Relaxed structures from a DFT study of these cases:
- tetrakis(dimethylamido)hafnium adsorbed on a full inhibitor layer of acetic acid (bound by AcOH → C2H3O2* + ½ H2; 7.2 per nm²) on bare Pt(111)
- the reaction Hf(NMe2)4 → C8H23HfN4* + H* (by C-H scission; Hf(NMe2)4 = tetrakis(dimethylamido)hafnium) at a full inhibitor layer of acetic acid (bound by AcOH → C2H3O2* + ½ H2; 7.2 per nm²) on bare Pt(111)
- the reaction Hf(NMe2)4 → Hf(NMe2)3* + NMe2* (Hf(NMe2)4 = tetrakis(dimethylamido)hafnium) at a full inhibitor layer of acetic acid (bound by AcOH → C2H3O2* + ½ H2; 7.2 per nm²) on bare Pt(111)
- the reaction [C2H3O2]* + Hf(NMe2)4 → NMe2* + [C2H3O2]Hf(NMe2)3* (Hf(NMe2)4 = tetrakis(dimethylamido)hafnium) at a full inhibitor layer of acetic acid (bound by AcOH → C2H3O2* + ½ H2; 7.2 per nm²) on bare Pt(111)
- tetrakis(dimethylamido)hafnium adsorbed on a full inhibitor layer of acetic acid (bound by AcOH → C2H3O2* + ½ H2; 7.2 per nm²), less one molecule per cell, on bare Pt(111)
- the reaction Hf(NMe2)4 → C8H23HfN4* + H* (by C-H scission; Hf(NMe2)4 = tetrakis(dimethylamido)hafnium) at a full inhibitor layer of acetic acid (bound by AcOH → C2H3O2* + ½ H2; 7.2 per nm²), less one molecule per cell, on bare Pt(111)
- the reaction [C2H3O2]* + Hf(NMe2)4 → NMe2* + [C2H3O2]Hf(NMe2)3* (Hf(NMe2)4 = tetrakis(dimethylamido)hafnium) at a full inhibitor layer of acetic acid (bound by AcOH → C2H3O2* + ½ H2; 7.2 per nm²), less one molecule per cell, on bare Pt(111)

They can include metastable forms and reference structures, such as a clean host or a free molecule. Learned potentials proposed many of the starting structures, and made any amorphous part.

A slab (C22H33O22Pt100), relaxed in r2SCAN+rVV10 with the first 50 atoms held:
177
Lattice="13.878 0 0 -6.939 12.0187 0 0 0 25" pbc="T T F"
Pt 0 1.602 6
Pt 2.776 1.602 6
Pt 5.551 1.602 6
Pt 8.327 1.602 6
Pt 11.102 1.602 6
Pt -1.388 4.006 6
Pt 1.388 4.006 6
Pt 4.163 4.006 6
Pt 6.939 4.006 6
Pt 9.715 4.006 6
Pt -2.776 6.41 6
Pt 0 6.41 6
Pt 2.776 6.41 6
Pt 5.551 6.41 6
Pt 8.327 6.41 6
Pt -4.163 8.814 6
Pt -1.388 8.814 6
Pt 1.388 8.814 6
Pt 4.163 8.814 6
Pt 6.939 8.814 6
Pt -5.551 11.217 6
Pt -2.776 11.217 6
Pt 0 11.217 6
Pt 2.776 11.217 6
Pt 5.551 11.217 6
Pt 1.388 0.801 8.266
Pt 4.163 0.801 8.266
Pt 6.939 0.801 8.266
Pt 9.715 0.801 8.266
Pt 12.49 0.801 8.266
Pt 0 3.205 8.266
Pt 2.776 3.205 8.266
Pt 5.551 3.205 8.266
Pt 8.327 3.205 8.266
Pt 11.102 3.205 8.266
Pt -1.388 5.609 8.266
Pt 1.388 5.609 8.266
Pt 4.163 5.609 8.266
Pt 6.939 5.609 8.266
Pt 9.715 5.609 8.266
Pt -2.776 8.012 8.266
Pt 0 8.012 8.266
Pt 2.776 8.012 8.266
Pt 5.551 8.012 8.266
Pt 8.327 8.012 8.266
Pt -4.163 10.416 8.266
Pt -1.388 10.416 8.266
Pt 1.388 10.416 8.266
Pt 4.163 10.416 8.266
Pt 6.939 10.416 8.266
Pt 0.005 0 10.472
Pt 5.557 0.011 10.541
Pt 11.123 -0.001 10.549
Pt 1.428 2.407 10.486
Pt 4.168 2.442 10.52
Pt 12.474 2.408 10.467
Pt -0.05 4.813 10.51
Pt 2.777 4.842 10.525
Pt 5.569 4.807 10.53
Pt 8.313 4.815 10.521
Pt -1.415 7.242 10.515
Pt 1.338 7.195 10.514
Pt 6.908 7.203 10.513
Pt 9.717 7.181 10.506
Pt -2.769 9.635 10.469
Pt 2.76 9.598 10.513
Pt 8.298 9.623 10.484
Pt -4.149 12.016 10.544
Pt 1.417 11.997 10.522
Pt 6.924 2.387 10.557
Pt 9.685 2.386 10.554
Pt 11.074 4.784 10.564
Pt 4.138 7.23 10.562
Pt 0.009 9.626 10.567
Pt 5.545 9.608 10.558
Pt 0.008 1.637 12.691
Pt 1.311 4.008 12.747
Pt -4.198 8.83 12.675
Pt 5.472 1.631 12.821
Pt 8.273 1.566 12.82
Pt 11.092 1.586 12.807
Pt 2.73 1.673 12.809
Pt -1.444 3.94 12.814
Pt 6.897 4.02 12.817
Pt 9.643 3.993 12.811
Pt 4.091 4.085 12.812
Pt -2.85 6.413 12.809
Pt -0.127 6.364 12.807
Pt 2.636 6.423 12.813
Pt 5.471 6.43 12.815
Pt 8.287 6.449 12.795
Pt -1.453 8.826 12.799
Pt 1.317 8.812 12.82
Pt 4.133 8.83 12.825
Pt 6.914 8.815 12.799
Pt -5.549 11.247 12.777
Pt -2.824 11.215 12.804
Pt -0.028 11.225 12.816
Pt 2.792 11.202 12.802
Pt 5.609 11.26 12.812
O 8.203 1.326 14.898
O 5.213 1.639 14.901
O 2.942 1.686 14.884
O 11.219 1.718 14.881
O -1.445 3.633 14.924
O 7.17 4.014 14.907
O 9.438 4.009 14.879
O 4.201 4.311 14.898
O -0.394 6.31 14.902
O 5.355 6.264 14.9
O -2.662 6.355 14.879
O 2.459 6.59 14.898
O 8.276 6.709 14.895
O 1.362 8.575 14.902
O 7.123 8.659 14.885
O -1.638 8.999 14.895
O 4.162 9.09 14.903
O -2.791 10.95 14.891
O 3.021 11.049 14.881
O -5.668 11.294 14.851
O 0.124 11.383 14.892
O 5.949 11.389 14.922
C 7.664 0.326 15.445
C 4.072 1.685 15.441
C 8.31 4.029 15.443
C 4.756 5.299 15.45
C -1.534 6.305 15.441
C 1.863 7.555 15.449
C 7.726 7.702 15.441
C -2.267 9.945 15.44
C 3.656 10.115 15.439
C 7.098 11.373 15.44
C 11.827 2.662 15.454
C 7.733 0.284 16.946
C 4.051 1.715 16.945
C 8.351 4.046 16.946
C -1.547 6.235 16.944
C 1.77 7.483 16.949
C 7.826 7.792 16.941
C -2.414 9.853 16.937
C 3.809 10.243 16.931
C 7.165 11.474 16.941
C 11.834 2.622 16.96
C 4.688 5.317 16.952
H 4.203 11.235 17.148
H 1.396 6.5 17.231
H 8.49 8.623 17.191
H -2.662 8.83 17.216
H 13.516 0.311 17.274
H 3.988 0.686 17.304
H 8.703 0.653 17.277
H 6.95 0.931 17.348
H 11.415 1.684 17.318
H 4.966 2.164 17.326
H 3.179 2.265 17.293
H -1.025 2.752 17.325
H 8.494 3.022 17.294
H 11.235 3.454 17.331
H 5.24 4.461 17.339
H 9.196 4.647 17.28
H 3.647 5.209 17.256
H -0.951 5.38 17.262
H -2.568 6.144 17.311
H 5.107 6.24 17.349
H -1.088 7.139 17.344
H 1.112 8.263 17.328
H 4.48 9.476 17.313
H -3.187 10.534 17.287
H 0.634 11.287 17.3
H -5.68 11.582 17.264
H 7.423 4.438 17.354
H 8.222 6.872 17.362
H 2.768 7.605 17.372
H 6.843 8.012 17.357
H -1.46 10.113 17.402
H 2.832 10.15 17.405
H 6.73 10.575 17.379

A slab (C30H57HfN4O22Pt100), relaxed in r2SCAN+rVV10 with the first 50 atoms held:
214
Lattice="13.878 0 0 -6.939 12.0187 0 0 0 30" pbc="T T F"
Pt 0 1.602 6
Pt 2.776 1.602 6
Pt 5.551 1.602 6
Pt 8.327 1.602 6
Pt 11.102 1.602 6
Pt -1.388 4.006 6
Pt 1.388 4.006 6
Pt 4.163 4.006 6
Pt 6.939 4.006 6
Pt 9.715 4.006 6
Pt -2.776 6.41 6
Pt 0 6.41 6
Pt 2.776 6.41 6
Pt 5.551 6.41 6
Pt 8.327 6.41 6
Pt -4.163 8.814 6
Pt -1.388 8.814 6
Pt 1.388 8.814 6
Pt 4.163 8.814 6
Pt 6.939 8.814 6
Pt -5.551 11.217 6
Pt -2.776 11.217 6
Pt 0 11.217 6
Pt 2.776 11.217 6
Pt 5.551 11.217 6
Pt 1.388 0.801 8.266
Pt 4.163 0.801 8.266
Pt 6.939 0.801 8.266
Pt 9.715 0.801 8.266
Pt 12.49 0.801 8.266
Pt 0 3.205 8.266
Pt 2.776 3.205 8.266
Pt 5.551 3.205 8.266
Pt 8.327 3.205 8.266
Pt 11.102 3.205 8.266
Pt -1.388 5.609 8.266
Pt 1.388 5.609 8.266
Pt 4.163 5.609 8.266
Pt 6.939 5.609 8.266
Pt 9.715 5.609 8.266
Pt -2.776 8.012 8.266
Pt 0 8.012 8.266
Pt 2.776 8.012 8.266
Pt 5.551 8.012 8.266
Pt 8.327 8.012 8.266
Pt -4.163 10.416 8.266
Pt -1.388 10.416 8.266
Pt 1.388 10.416 8.266
Pt 4.163 10.416 8.266
Pt 6.939 10.416 8.266
Pt 0.012 0.04 10.505
Pt 2.779 0.004 10.546
Pt 5.551 0.02 10.526
Pt -1.374 2.407 10.464
Pt 1.428 2.436 10.516
Pt 4.167 2.44 10.518
Pt 9.687 2.394 10.543
Pt 5.568 4.809 10.513
Pt 8.335 4.827 10.526
Pt 11.094 4.771 10.545
Pt -0.013 4.865 10.543
Pt 1.322 7.199 10.528
Pt 4.119 7.218 10.54
Pt 6.928 7.209 10.503
Pt -2.767 9.618 10.455
Pt -0.005 9.64 10.519
Pt 2.753 9.595 10.51
Pt 8.311 9.63 10.492
Pt 1.43 12.012 10.517
Pt 4.193 11.993 10.525
Pt 6.93 2.398 10.551
Pt 2.756 4.83 10.563
Pt -4.097 7.16 10.559
Pt -1.344 7.215 10.567
Pt 5.556 9.605 10.551
Pt -1.409 3.98 12.702
Pt -4.165 8.841 12.691
Pt 1.325 8.829 12.732
Pt -1.422 8.882 12.744
Pt 0.021 1.64 12.769
Pt 8.347 1.592 12.836
Pt 11.115 1.617 12.77
Pt 2.789 1.69 12.815
Pt 5.536 1.672 12.8
Pt 6.976 4.013 12.781
Pt 1.321 4.111 12.8
Pt 4.093 4.142 12.804
Pt 9.765 4.051 12.848
Pt 5.544 6.439 12.76
Pt -2.692 6.479 12.82
Pt 2.61 6.468 12.775
Pt 8.338 6.462 12.795
Pt 4.142 8.846 12.79
Pt 6.939 8.831 12.786
Pt 0.008 11.247 12.761
Pt -5.548 11.256 12.806
Pt -2.836 11.267 12.779
Pt 2.843 11.256 12.81
Pt 5.609 11.278 12.816
H 0.268 1.909 14.404
O -1.451 6.204 14.558
O 7.146 4.009 14.846
O 5.355 6.316 14.836
O 2.355 6.665 14.845
O 1.202 8.605 14.775
O -1.597 9.036 14.824
O 0.108 11.349 14.823
O 8.161 1.299 14.934
O 3.035 1.647 14.895
O 5.301 1.636 14.881
Pt -0.168 3.505 14.916
O 9.412 3.981 14.94
O 4.273 4.327 14.88
O 8.153 6.671 14.88
O 7.093 8.665 14.873
O 4.118 9.033 14.863
O -2.745 10.99 14.857
O 3.031 11.021 14.921
O -5.706 11.268 14.889
O 5.906 11.335 14.922
C 7.586 0.295 15.432
C 4.174 1.628 15.442
C 8.257 4.017 15.447
C 4.821 5.333 15.414
C 1.751 7.642 15.376
C 7.639 7.679 15.433
C -2.181 9.997 15.393
C 3.643 10.05 15.443
H -3.473 7.527 15.537
C 7.046 11.266 15.459
O 11.971 2.455 15.574
C -1.76 6.313 15.784
H 2.334 3.55 15.865
H 10.101 5.856 15.943
H 1.487 5.184 16.009
C 1.437 4.11 16.104
H 10.159 0.96 16.226
C -3.135 6.707 16.169
C 11.352 2.668 16.645
H 1.331 1.647 16.714
O -0.903 6.036 16.677
C 7.548 0.18 16.931
C 4.168 1.613 16.946
C 8.153 4.094 16.946
C 4.786 5.375 16.91
C 1.703 7.682 16.874
C 7.727 7.749 16.936
C -2.269 9.92 16.889
C 3.833 10.097 16.935
N 0.533 3.599 16.988
C 7.067 11.144 16.958
C 10.431 1.576 17.077
H -3.218 9.445 17.148
H 7.492 4.918 17.203
H 3.754 5.551 17.208
H -3.195 6.937 17.229
H 1.193 8.584 17.206
H 8.379 8.582 17.205
H 6.71 10.149 17.214
H 4.372 11.007 17.177
H -0.189 11.527 17.234
H 3.514 0.814 17.295
H 5.173 1.485 17.338
H 3.755 2.556 17.309
H 7.677 3.183 17.309
H 5.101 4.416 17.32
H 5.41 6.176 17.295
H 1.17 6.818 17.268
H 2.721 7.658 17.261
H 4.397 9.23 17.272
H -1.463 9.307 17.283
H -2.263 10.914 17.328
H -5.804 11.285 17.345
H 1.56 11.786 17.264
H 7.424 1.155 17.394
O 11.502 3.686 17.383
H 9.127 4.225 17.412
H 8.137 6.836 17.355
H 6.74 7.953 17.352
H 2.87 10.124 17.442
H 6.386 11.865 17.405
C 0.819 2.247 17.47
H 9.557 1.979 17.578
H 10.972 0.974 17.811
H -0.115 1.777 17.767
H 2.358 4.56 18.33
H 1.44 2.313 18.371
Hf -0.922 4.789 18.524
H -1.231 7.83 18.884
H -2.989 8.054 19.023
H 2.843 6.066 19.13
C 2.209 5.167 19.22
N 0.824 5.509 19.406
N -2.277 6.092 19.4
C -2.118 7.522 19.444
H 10.837 2.604 19.477
H 9.509 6.166 19.694
H 11.928 1.278 19.929
N -1.067 3.208 19.885
C 11.679 2.341 20.114
H 2.611 4.603 20.082
H 10.273 4.612 20.074
C 10.414 5.693 20.116
H 1.25 7.252 20.542
H -2.005 7.891 20.477
C 0.721 6.288 20.632
H 0.283 1.773 20.661
H 0.86 3.451 20.695
C -0.021 2.825 20.812
H -0.316 6.484 20.895
H 11.34 2.394 21.162
H -3.424 5.983 21.179
H 1.183 5.752 21.477
H -0.358 2.9 21.858
